First-principles data

Within r²SCAN, Zr2AuC (Cmcm) is found to have an elastic stiffness constant C44 of 68.5 GPa, an elastic stiffness constant C55 of 81.6 GPa and an elastic stiffness constant C66 of 16.5 GPa. NbZnAl (Amm2) was studied in r²SCAN, where its elastic stiffness constant C11 equals 276 GPa, its elastic stiffness constant C12 equals 86.8 GPa, its elastic stiffness constant C13 equals 91.0 GPa, its elastic stiffness constant C22 equals 309 GPa, its elastic stiffness constant C23 equals 72.6 GPa and its elastic stiffness constant C33 equals 316 GPa. dichloroquinacridone (P-1) was studied in r2SCAN+rVV10, where its elastic stiffness constant C45 equals -5.9 GPa, its elastic stiffness constant C46 equals -2.4 GPa and its elastic stiffness constant C56 equals -0.1 GPa. Mg8CuZn4 (I4/m) was studied in r²SCAN, where its elastic stiffness constant C11 equals 74.4 GPa, its elastic stiffness constant C12 equals 33.0 GPa, its elastic stiffness constant C13 equals 37.2 GPa, its elastic stiffness constant C33 equals 81.8 GPa, its elastic stiffness constant C44 equals 30.7 GPa and its elastic stiffness constant C66 equals 13.7 GPa. Within r2SCAN+rVV10, Na2Mg(SO4)2·16H2O (P-1) is found to have an elastic stiffness constant C44 of 11.1 GPa, an elastic stiffness constant C55 of 12.4 GPa, an elastic stiffness constant C66 of 8.5 GPa, an elastic stiffness constant C14 of -1.2 GPa, an elastic stiffness constant C15 of -0.9 GPa and an elastic stiffness constant C16 of 6.8 GPa. Within r²SCAN, Nb13In2 (P-1) is found to have an elastic stiffness constant C24 of -1.6 GPa, an elastic stiffness constant C25 of 1.9 GPa, an elastic stiffness constant C26 of -3.0 GPa, an elastic stiffness constant C34 of -0.4 GPa, an elastic stiffness constant C35 of 4.7 GPa and an elastic stiffness constant C36 of 4.1 GPa. Within r²SCAN, Hf5ZrC6 (C2/m) is found to have an elastic stiffness constant C11 of 494 GPa, an elastic stiffness constant C12 of 115 GPa, an elastic stiffness constant C13 of 119 GPa, an elastic stiffness constant C22 of 494 GPa, an elastic stiffness constant C23 of 120 GPa and an elastic stiffness constant C33 of 489 GPa. Within r2SCAN+rVV10, Y4BiP2 (Cmcm) is found to have an elastic stiffness constant C44 of 34.9 GPa, an elastic stiffness constant C55 of 45.6 GPa and an elastic stiffness constant C66 of 64.1 GPa. BaMn(PO4)2 (P-3) was studied in r2SCAN+U, where its elastic stiffness constant C15 equals 0.2 GPa. TiTa2B6 (P6/mmm) was studied in r²SCAN, where its elastic stiffness constant C11 equals 659 GPa, its elastic stiffness constant C12 equals 115 GPa, its elastic stiffness constant C13 equals 169 GPa, its elastic stiffness constant C33 equals 490 GPa and its elastic stiffness constant C44 equals 254 GPa. Y2VO5 (P212121) was studied in r2SCAN+U, where its elastic stiffness constant C11 equals 305 GPa, its elastic stiffness constant C12 equals 120 GPa, its elastic stiffness constant C13 equals 126 GPa, its elastic stiffness constant C22 equals 206 GPa, its elastic stiffness constant C23 equals 107 GPa and its elastic stiffness constant C33 equals 225 GPa. Within r2SCAN+rVV10, Zn2GaCr3Te8 (R-3m) is found to have an elastic stiffness constant C11 of 99.2 GPa, an elastic stiffness constant C12 of 40.1 GPa, an elastic stiffness constant C13 of 35.9 GPa, an elastic stiffness constant C33 of 107 GPa, an elastic stiffness constant C44 of 25.0 GPa and an elastic stiffness constant C14 of 6.0 GPa. ThRu2Si2 (I4/mmm) was studied in r²SCAN, where its elastic stiffness constant C11 equals 301 GPa, its elastic stiffness constant C12 equals 155 GPa, its elastic stiffness constant C13 equals 104 GPa, its elastic stiffness constant C33 equals 259 GPa, its elastic stiffness constant C44 equals 95.7 GPa and its elastic stiffness constant C66 equals 137 GPa. Within r²SCAN, La4YSc (Cmmm) is found to have an elastic stiffness constant C11 of 40.6 GPa, an elastic stiffness constant C12 of 22.6 GPa, an elastic stiffness constant C13 of 19.5 GPa, an elastic stiffness constant C22 of 45.7 GPa, an elastic stiffness constant C23 of 22.9 GPa and an elastic stiffness constant C33 of 40.0 GPa. PdTe (Fm-3m) was studied in r²SCAN, where its elastic stiffness constant C11 equals 209 GPa, its elastic stiffness constant C12 equals 49.0 GPa and its elastic stiffness constant C44 equals 9.3 GPa. CuRhSiS4 (Imma) was studied in r²SCAN, where its elastic stiffness constant C11 equals 204 GPa, its elastic stiffness constant C12 equals 60.5 GPa, its elastic stiffness constant C13 equals 76.9 GPa, its elastic stiffness constant C22 equals 199 GPa, its elastic stiffness constant C23 equals 87.1 GPa and its elastic stiffness constant C33 equals 184 GPa. Ca3Mg2Sb4 (C2/m) was studied in r2SCAN+rVV10, where its elastic stiffness constant C46 equals 7.5 GPa. Within r²SCAN, LaYCo2Si4 (Amm2) is found to have an elastic stiffness constant C11 of 217 GPa, an elastic stiffness constant C12 of 63.5 GPa, an elastic stiffness constant C13 of 94.6 GPa, an elastic stiffness constant C22 of 187 GPa, an elastic stiffness constant C23 of 80.1 GPa and an elastic stiffness constant C33 of 197 GPa. MgInAlSe4 (I-4) was studied in r2SCAN+rVV10, where its elastic stiffness constant C16 equals 0.5 GPa. CoPtSe4 (C2/m) was studied in r2SCAN+rVV10, where its elastic stiffness constant C46 equals -21.1 GPa. Mn2CrSe3S (Cm) was studied in r²SCAN, where its elastic stiffness constant C11 equals 94.3 GPa, its elastic stiffness constant C12 equals 39.7 GPa, its elastic stiffness constant C13 equals 36.0 GPa, its elastic stiffness constant C22 equals 104 GPa, its elastic stiffness constant C23 equals 38.2 GPa and its elastic stiffness constant C33 equals 101 GPa. Within r²SCAN, Ca4Mg3Cu2 (C2/m) is found to have an elastic stiffness constant C46 of -2.3 GPa. C12H11CdCl2N5O3 (P-1) was studied in r2SCAN+rVV10, where its elastic stiffness constant C44 equals 10.8 GPa, its elastic stiffness constant C55 equals 15.2 GPa, its elastic stiffness constant C66 equals 5.8 GPa, its elastic stiffness constant C14 equals -4.1 GPa, its elastic stiffness constant C15 equals -1.7 GPa and its elastic stiffness constant C16 equals 0.8 GPa. Within r²SCAN, YMg4 (I4/m) is found to have an elastic stiffness constant C11 of 64.5 GPa, an elastic stiffness constant C12 of 28.2 GPa, an elastic stiffness constant C13 of 24.8 GPa, an elastic stiffness constant C33 of 77.7 GPa, an elastic stiffness constant C44 of 27.5 GPa and an elastic stiffness constant C66 of 27.6 GPa. Within r²SCAN, CoNiAs (Amm2) is found to have an elastic stiffness constant C11 of 195 GPa, an elastic stiffness constant C12 of 108 GPa, an elastic stiffness constant C13 of 121 GPa, an elastic stiffness constant C22 of 252 GPa, an elastic stiffness constant C23 of 140 GPa and an elastic stiffness constant C33 of 233 GPa. C8H18N2NiP2S2 (P21/c) was studied in r2SCAN+rVV10, where its elastic stiffness constant C11 equals 22.7 GPa, its elastic stiffness constant C12 equals 7.0 GPa, its elastic stiffness constant C13 equals 8.5 GPa, its elastic stiffness constant C22 equals 14.6 GPa, its elastic stiffness constant C23 equals 6.1 GPa and its elastic stiffness constant C33 equals 19.1 GPa. MoTeO6 (R-3) was studied in r²SCAN, where its elastic stiffness constant C11 equals 191 GPa, its elastic stiffness constant C12 equals -55.7 GPa, its elastic stiffness constant C13 equals 63.4 GPa, its elastic stiffness constant C33 equals 275 GPa, its elastic stiffness constant C44 equals 144 GPa and its elastic stiffness constant C14 equals -64.2 GPa. Ge4SiS6 (Cc) was studied in r2SCAN+rVV10, where its elastic stiffness constant C44 equals 6.4 GPa, its elastic stiffness constant C55 equals 10.5 GPa, its elastic stiffness constant C66 equals 5.2 GPa, its elastic stiffness constant C15 equals -3.4 GPa, its elastic stiffness constant C25 equals -0.9 GPa and its elastic stiffness constant C35 equals -7.2 GPa. Within r2SCAN+U, SrMoF7 (P21) is found to have an elastic stiffness constant C44 of 29.7 GPa, an elastic stiffness constant C55 of 31.9 GPa, an elastic stiffness constant C66 of 29.9 GPa, an elastic stiffness constant C15 of 5.2 GPa, an elastic stiffness constant C25 of -4.5 GPa and an elastic stiffness constant C35 of 12.5 GPa. Cs3AuCl2 (Immm) was studied in r2SCAN+rVV10, where its elastic stiffness constant C11 equals 21.9 GPa, its elastic stiffness constant C12 equals 3.3 GPa, its elastic stiffness constant C13 equals 18.0 GPa, its elastic stiffness constant C22 equals 36.2 GPa, its elastic stiffness constant C23 equals 3.4 GPa and its elastic stiffness constant C33 equals 22.7 GPa. Within r²SCAN, CaMg5Se6 (C2/m) is found to have an elastic stiffness constant C46 of -0.8 GPa. Within r²SCAN, mercury tungstate (C2/c) is found to have an elastic stiffness constant C44 of 29.1 GPa, an elastic stiffness constant C55 of 34.0 GPa, an elastic stiffness constant C66 of 40.6 GPa, an elastic stiffness constant C15 of -13.4 GPa, an elastic stiffness constant C25 of -7.8 GPa and an elastic stiffness constant C35 of -10.9 GPa.